Computed values

We ran DD-RSH-CAM on C<sub>12</sub>H<sub>28</sub>NiP<sub>2</sub>Se<sub>4</sub> [P2<sub>1</sub>/c] (under 4.5 GPa pressure) and found that its computed band gap is 5.2 eV.
When PdTa<sub>2</sub>O<sub>6</sub> [P4<sub>2</sub>/mnm] is calculated with WC, the computed band gap is 0.0 eV.